SnPtS2Te2 (space group P2/m) (-2.4% uniaxial strain along [100]) was studied in optB88-vdW, where its lowest optical phonon at the zone centre (negative if imaginary) equals 70.37 cm⁻¹.
the francium calcium telluride Fr2CaTe2 (space group Ibam) was studied in r2SCAN, where its mean electron mass equals 0.27 electron masses.
Mg3Pt2Ag intermetallic (space group P4/mmm) was studied in r2SCAN, where its volume equals 16 Å³ per atom.
CoAgNi4Ga2 intermetallic (space group I4/mmm) was studied in r2SCAN, where its volume equals 12 Å³ per atom.